Crystal  Symmetry  System  Functional  Remark  Result  lab value
Co₂ErZr  Fm3̄m  -  optB88-vdW+U+SOC  -  DOS within ~0.2 eV of EF 0.764 states/eV per atom; maximum site-projected spin moment 2.801 μ_B; highest atom-resolved orbital moment mL in absolute value 2.514 μ_B  -
As₄BGa₄P  Imm2  -  HSE06  -  V/N 20.3 Å³ per atom  -
CoNi₃Ru₄  Imm2  -  r²SCAN  -  V/N 12.2 Å³ per atom  -
1T-PtS₂  -  +3% biaxial strain in the (10-10) plane  HSE06+D3  -  calculated Eg 1.30 eV  unstrained PtS2 (P-3m1): band gap = 0.95 eV (layer-type structure)
AgInPdZn  F4̄3m  -  PBEsol  -  B0 126 GPa  -
F₃In  R3̄c  -3% biaxial strain in the (0001) plane  PBEsol  -  calculated minimum direct band gap 4.207 eV  unstrained F3In (R-3c): band gap = 8.2 eV
Au₆In₂Ni  C2/m  -  r²SCAN  -  crystal density 15.52 g/cm^3; mean nearest-neighbour distance 2.816 Å; length of lattice vector a 9.501 Å; unit-cell edge length b 4.130 Å; lattice parameter c 8.608 Å; β (conventional cell) 111.4 degrees  -
CdHgSSe  P3m1  -  Stillinger-Weber (force field)  without LO-TO splitting  ω_max(Γ) 357 1/cm  -
Co₃MnPt₂  C2/m  +1.5% uniaxial strain along [010]  PBEsol  -  DOS within ~0.2 eV of EF 1.546 states/eV per atom; spin polarisation near the Fermi level -25.65 %; maximum site-projected spin moment 2.924 μ_B; energy relative to the unstrained structure 1.323 meV per atom; uniaxial normal stress (compression negative) 2.282 GPa  -
GePbTe₆  P4/mmm  -  MACE-MPA-0 (machine-learned potential)  without LO-TO splitting  ω_max(Γ) 115 1/cm  -
Co₈NbW  P4/m  -  PBEsol  -  calculated Eg 0.00 eV  -
In₂Rh  Fm3̄m  -  HSE06  -  calculated Eg 0.00 eV  -